- GaN, As at the N position complexed with Fe at the Ga position, charge -1, spin 2, about C1 symmetry, nucleus: Ga with 4 N at 1.91 to 1.96 Å, 3.15 Å from the atom with the most spin, mean of 2 alike: HSE CQ(⁶⁹Ga) -13.4 MHz, ηQ 0.42, spin-up minus spin-down electron count in the atom's Voronoi cell 0.008 electrons, PAW-sphere s spin population of the atom 0.003 electrons, integrated p spin density inside the atomic PAW sphere 0.003 electrons, integrated d spin density inside the atomic PAW sphere 0.003 electrons
- beta-Ga2O3 in C2/m, Li on Ga's site next to a vacancy of O, charge +1, spin 1/2, on the Ga site with 4 O at a mean 1.84 Å and the O site with 3 Ga at a mean 1.91 Å, about C1 symmetry, nucleus: Ga with 6 O at 1.92 to 2.07 Å, 2.03 Å from the atom with the most spin: PBEsol on HSE06 geometries CQ(⁶⁹Ga) -8.19 MHz, spin-up minus spin-down electron count in the atom's Voronoi cell -0.005 electrons